DFT results

Task: estimate the harmonic transition-state theory on r2SCAN+rVV10//rev-vdW-DF2 result for CH$_{3}$N* -> CH$_{3}$* + N* on γ-TiAl(110) with Al termination (remark: the same calculation in rev-vdW-DF2 missed its lab check on barriers; the slab's lower magnetic state isn't used).
Answer: log10 of the forward rate constant in s⁻¹ at 200 °C 1.1, log10 of the forward rate constant in s⁻¹ at 300 °C 3.2 and log10 of the forward rate constant in s⁻¹ at 400 °C 4.7

Task: estimate the transition-state theory on optB88-vdW//r2SCAN+rVV10 result for the reaction Hf(OtBu)4 → Hf(OtBu)3* + OtBu* (Hf(OtBu)4 = tetrakis(tert-butoxo)hafnium) at a full inhibitor layer of acetic acid (bound by AcOH → C2H3O2* + ½ H2; 7.4 per nm²), less one molecule per cell, on bare W(110) (1.48 nm² cell, gas at 10 Pa) (remark: not checked against measurements; from a constrained structure, not a true saddle; the final products' energy is unknown; the inhibitors move aside, over an unknown barrier; with estimated vibrations).
Answer: base-10 logarithm of the per-site net rate in s⁻¹ at 150 °C, assuming no competing reactions -64.2, base-10 logarithm of the per-site net rate in s⁻¹ at 250 °C, assuming no competing reactions -53.3 and base-10 logarithm of the per-site net rate in s⁻¹ at 350 °C, assuming no competing reactions -45.9

Q: What does HSE06-D3(BJ)//r2SCAN+rVV10 give for the etch step (*Si)2SiCl2 → the surface without it + SiCl2(g) (SiCl2 leaving; once the site has reacted with 1 Cl2) on Si(100)-(2×1), with one Cl on each dimer atom (1.18 nm² cell) (remark: r2SCAN+rVV10 missed its lab check on desorption; includes the strain of a crowded layer)?
A: The energy of reaction with the products at infinite separation is 1.76 eV and the energy of the desorbed gaseous product relative to its adsorbed state is 0.39 eV.

Q: What does r2SCAN give for the (110) bcc W/(0001) C40 VSi$_{2}$ stack (stacking from bottom to top, 10:4 coincidence cell, strain ≤ 0.5%, close-packed rows rotated by 4° from one crystal to the next) (remark: this method missed its lab check; an idealized interface)?
A: The work of adhesion between lower W and upper VSi$_{2}$ is 4.51 J/m2.

Q: What does PBE0-D3(BJ)//ωB97X-D3(BJ) give for gaseous GeMe3(tBu) (name: (tert-butyl)trimethylgermane) (remark: not checked against measurements)?
A: The vertical ionization energy is 8.77 eV and the adiabatic IE is 7.81 eV.

Task: estimate the DD-RSH-CAM result for B on Ga's site in zinc-blende GaSb in F-43m.
Answer: sole stable charge state 0.00 e

Q: What does rev-vdW-DF2 on r2SCAN+rVV10 geometries give for the reaction Si-O + HBr → Si-Br + H-O of one molecule with one Si-O bond in carbon-doped oxide (SiCOH) with two CH3 for every three Si (amorphous Si$_{27}$C$_{18}$O$_{45}$H$_{54}$ model) (for one 1.63 Å Si–O bond selected for low transition-state energy, attacked Si coordinated by 3 O and 1 C, leaving O by 2 Si, Si–O–Si angle 140°) (remark: not checked against measurements; the glass is a bond-switching model)?
A: The ΔE(free molecule + empty glass → pre-reaction complex) is -0.33 eV.

Q: What does r2SCAN give for an additional H atom in a-Ru$_{50}$Ta$_{50}$ (one supercell, highest-energy transition state of the easiest percolating path, with Ta atoms at 1.83, 1.85 and 1.88 Å, ZPE not included) (remark: this method missed its lab check on diffusion barriers; for H in metallic glasses such barriers are mostly above the measured ones; a learned potential made the glass)?
A: The per-atom permeation barrier relative to gaseous H$_{2}$ is 0.31 eV and the diffusion activation energy is 0.62 eV.